Simulation summary

* PdNb₂ (Fmmm), (100) surface plane, 9.0 Å thick layer: vdW-DF2 (remark: doubtful: it includes the strain energy of another functional's geometry) surface energy per unit area 1.9 J/m^2
* CaLaPdAu (F-43m), (110) surface, 10.2 Å film: rMS-RPBEl (remark: doubtful: it includes the strain energy of another functional's geometry) surface energy per unit area 0.7 J/m^2
* ordered CsCuS₀.₅Se₀.₅ (Amm2), (010) surface plane, 5.4 Å thick layer: HSE06 surface energy per unit area 0.2 J/m^2
* Zn₄Ca₃ (Immm), (010) surface plane, 11.1 Å thick layer: HSE06 (remark: doubtful: it includes the strain energy of another functional's geometry) surface energy per unit area 0.8 J/m^2
* Ta2Ni3 (P4/nmm), (110) surface, 6.6 Å film: PBEsol surface energy per unit area 2.5 J/m^2
* SnNi₈As₂ (P1̄), (100) surface plane, 4.1 Å thick layer: PBEsol surface energy per unit area 1.6 J/m^2
* Cs₂GeSeTe (P2₁/m), (010) surface plane, 8.8 Å thick layer: r²SCAN (remark: doubtful: it includes the strain energy of another functional's geometry) surface energy per unit area 0.1 J/m^2
* Sn₂InAu (R3m), (112̄0) surface plane, 8.7 Å thick layer: rMS-RPBEl (remark: doubtful: it includes the strain energy of another functional's geometry) surface energy per unit area 0.4 J/m^2
* Ba2LaAu (P4mm), (110) surface, 8.3 Å film: WC (remark: doubtful: it includes the strain energy of another functional's geometry) surface energy per unit area 0.7 J/m^2
* Mo₃W₂Nb (Cmmm), (100) surface plane, 9.0 Å thick layer: mBEEF (remark: doubtful: it includes the strain energy of another functional's geometry) surface energy per unit area 3.0 J/m^2
* In₅Y₄Sr (P4/mmm), (110) surface plane, 5.3 Å thick layer: PBEsol surface energy per unit area 0.9 J/m^2
* NiCd3 (Pm-3m), (111) surface, 9.5 Å film: BLYP (remark: doubtful: it includes the strain energy of another functional's geometry) surface energy per unit area 0.2 J/m^2
* HfGeO₄ (I4₁/amd), (110) surface plane, 11.8 Å thick layer: PBEsol surface energy per unit area 1.2 J/m^2
* TaW (P-1), (010) surface, 10.5 Å film: LDA (remark: doubtful: it includes the strain energy of another functional's geometry) surface energy per unit area 3.6 J/m^2
* B2 USb, (110) surface plane, 13.0 Å thick layer: MACE-MPA-0 (machine-learned potential) surface energy per unit area 0.7 J/m^2
* AlZn₂Ba₂ (C2/m), (010) surface plane, 4.9 Å thick layer: PBEsol surface energy per unit area 0.5 J/m^2
* ordered Rb₀.₂Na₀.₈I (C2/m), (110) surface plane, 8.8 Å thick layer: r²SCAN surface energy per unit area 0.2 J/m^2
* Na2HOBr (P21/m), (010) surface, 5.6 Å film: LDA (remark: doubtful: it includes the strain energy of another functional's geometry) surface energy per unit area 0.5 J/m^2
* Al₅Si (P6̄2m), (101̄0) surface plane, 12.7 Å thick layer: HSE06 (remark: doubtful: it includes the strain energy of another functional's geometry) surface energy per unit area 1.0 J/m^2
* Al₂Au₂Y (I4/mmm), (100) surface plane, 4.1 Å thick layer: r²SCAN+D3(BJ) surface energy per unit area 1.6 J/m^2
* NiGe (P4/nmm), (001) surface, 19.2 Å film: HSEsol+SOC (remark: doubtful: it includes the strain energy of another functional's geometry) surface energy per unit area 1.8 J/m^2
* HfSi2 (P6222), (0001) surface, 11.3 Å film: PBEsol surface energy per unit area 2.0 J/m^2
* NiMg (P6₃/mmc), (101̄0) surface plane, 12.9 Å thick layer: PBEsol surface energy per unit area 1.6 J/m^2
* Zn₃NiPt (C2/c), (001) surface plane, 6.4 Å thick layer: r²SCAN+rVV10 (remark: doubtful: it includes the strain energy of another functional's geometry) surface energy per unit area 1.6 J/m^2